DFT results

| Crystal | Symmetry | Functional | Remark | Formation energy [eV/atom] |
|---|---|---|---|---|
| AlGaNAs | R3m | PBE | - | -0.33 |
| Sc3GaSi | Pm-3m | PET-OMAD-S (machine-learned potential) | - | -0.19 |
| InBiC3N6 | R3c | MACE-MPA-0 (machine-learned potential) | - | 0.03 |
| Zr4ZnGeC2 | P-6m2 | r2SCAN+rVV10 | doubtful: it includes the strain energy of another functional's geometry | -0.79 |